Calculated properties

formula, symmetry, case, functional, remark, result
"surface reaction CH2CC_ads → CHCC_ads + H_ads on RhAl(110), Al/Rh termination", -, -, rev-vdW-DF2, this method missed its lab check, activation barrier from the adsorbed reactant 1.10 eV
the aqueous equilibrium [RuO2F(OH)(H2O)] ⇌ [RuO2F(OH)2]⁻ + H⁺, -, -, r2SCAN-D4/SMD//B3LYP-D4 with 12 explicit outer waters, "the same calculation in ωB97M-V/SMD missed its lab check; the method's mean absolute error on like measurements is 2.6 log units; a closed shell was kept, though an open one is lower", pKa at 25 °C 2.3
monoclinic zirconium(IV) oxide, P21/c, "lithium atom occupying a zirconium lattice site, spin magnetic moments of 0 and 1 μB in charge states -1 and -2, respectively", HSE06, one charge is never the lowest (negative U), mass-weighted displacement ΔQ between the charge states (-1/-2) 6.28 amu^½ Å; largest displacement of an atom between the charge states (-1/-2) 0.90 Å
wurtzite-type Al0.67Sc0.33N with boron substituted on 2.08% of the cation sites, -, "fully relaxed Al31Sc16BN48 supercell, one special quasi-random structure", r2SCAN+rVV10, this method missed its lab check, electromechanical coupling kt² 22.1 %
non-crystalline In–Ga–Zn oxide with [In]:[Ga]:[Zn] = 10:1:1, -, "In atom (neighbours O at 2.10, 2.11, 2.11 and 2.22 Å; H at 1.97 Å; nearest metal In at 3.24 Å; 1.97 Å from the defect) at an O vacancy holding one H (charge -1; as H on metal; the missing O was bonded to 3 In; nearest metals In at 2.1 Å, In at 2.2 Å, In at 2.4 Å, Ga at 2.9 Å and In at 3.5 Å)", r²SCAN, "such values missed their lab check, which had only other elements; a learned potential made the glass; it may ionize in a larger cell; metals trap two of the electrons, and in HSE06 such forms are almost never as stable as charge +1; includes a lasting rearrangement of the glass; the sign means little, as η is near 1", quadrupole coupling C_Q of ¹¹⁵In 253 MHz; field-gradient asymmetry η 0.91
adsorbate-free Ge(100) with buckled Ge-Ge dimers in a p(2×2) arrangement, -, "Si atom (in ClH2Si; bonded to 2 H and Cl, and to Ge of the surface) of reacted SiH2Cl2 (split into ClH2Si (on Ge) and Cl (on Ge)), surface coverage 0.78 nm⁻²", r2SCAN ΔSCF on r2SCAN+rVV10 geometries, "its lab check passed, but had no case like this; other products may be lower", "core-level Si 2p3/2 binding energy (from the vacuum level of the adsorbate-free surface, calibrated to one measured line) 105.74 eV"
Hf-N bond breaking by aqueous HF etchant on surface-oxidized Hf nitride (surface cluster model Hf(OH)3-NHHf(OH)3), -, "3 additional explicit water molecules, 1 M etchant, pathway in which the metal first binds the incoming group", ωB97M-V/SMD//B3LYP-D4, "this method missed its lab check; the change with temperature is unreliable; rough, as its top isn't a saddle; the metal has fewer neighbors than in many solids, so may react far more easily than its film; the metal may hold too few waters; ωB97M-V's barriers on metals are below measured ones; forms with a further bridge, which can be much lower, were left out", "Gibbs energy barrier at 80 °C (largest rise from the reactants or any minimum reached first) 45.1 kJ/mol; log10 of the Eyring rate per bond in s⁻¹ (80 °C, 1 mol/L of etchant) 6.2"
Al lattice-matched in-plane to an Pt(110) substrate, -, -, RPBE, the same calculation in r2SCAN+rVV10 missed its lab check on wetting; includes a change of the substrate itself, energy per atom to add monolayer 3 from the unstrained bulk metal -0.29 eV
B at the coincidence interface of Rh(111) with O-terminated α-quartz SiO2(0001), -, "most stable interstitial site, one solute atom per 0.81 nm², matched at 13:4 surface cells, rotated by 13.9°, SiO2 strained by -1.5% and -1.5%", r²SCAN, "not checked against measurements; an idealized interface, with no sites tried inside the SiO2", segregation energy from an interstitial site in bulk Rh (negative if bound) -2.03 eV
amorphous SiO2 with 4.1 OH per nm², -, "reaction O-H* + MoCl5 → O-MoCl4* + HCl at a full inhibitor layer of dichlorodimethylsilane (bound by SiMe2Cl2 + H* → SiC2H6Cl* + HCl; 2.8 per nm²), 1.45 nm² cell", HSE06-D3(BJ)//r2SCAN+rVV10, not checked against measurements; one patch of a glass that a learned potential made; the slab has a lower form, "transition-state energy (relative to the separated reactants) 0.66 eV; activation barrier (from the adsorbed state) 1.31 eV; shift of the transition-state energy by the inhibitor (inhibited less uninhibited surface, each at its best site) 1.17 eV; reaction energy (from the separated reactants to the adsorbed products) 0.29 eV; reaction energy (from the separated reactants to the separated products) 0.05 eV"
dipolar dissociation (DD) channel e⁻ + CFBrI2 → I⁻ + [CFBrI]⁺ + e⁻ (gas phase), -, -, r2SCAN-D4//ωB97X-D3(BJ), not checked against measurements, thermochemical threshold energy at 0 K 6.49 eV
gaseous thd, -, "name: the neutral radical of the 2,2,6,6-tetramethyl-3,5-heptanedionato ligand", ωB97M-V//ωB97X-D3(BJ), -, adiabatic electron affinity 2.81 eV
zinc-blende InP, F-43m, "Zr on In's site, charge +1, no free-carrier scattering, 1e20 defects/cm³", r2SCAN + T-matrix and Boltzmann transport, this method missed its lab check on dopants that give free carriers, lattice thermal conductivity at 300 K (with only the defect's mass change) 55.9 W/(m K)
gaseous C2H8OSi (SMILES COC[SiH3]), -, "from the crystal with space group Pna21, 8 formula units per primitive cell", rev-vdW-DF2, -, dipole moment 1.52 D; mean Si-C bond length 1.895 Å
perovskite LaScO3, -, "(110) film at +2% biaxial strain, space group Pnma", GGA-PBEsol, not checked against measurements, "lowest zone-center optical phonon (20-atom cell, no LO-TO splitting) 90 cm-1; highest zone-center optical phonon (20-atom cell, no LO-TO splitting) 644 cm-1"
interstitial phosphorus just below the ruthenium (0001) surface, -, "P: 1.7 at./nm², strongest-binding site 2.15–4.3 Å deep", BEEF-vdW on rescaled rev-vdW-DF2 geometries, the same calculation in rev-vdW-DF2 missed its lab check on pure metals, "absorption energy (P taken from gaseous PH3 minus 3/2 H2, negative if exothermic) 3.11 eV; energy relative to P on the surface 5.16 eV"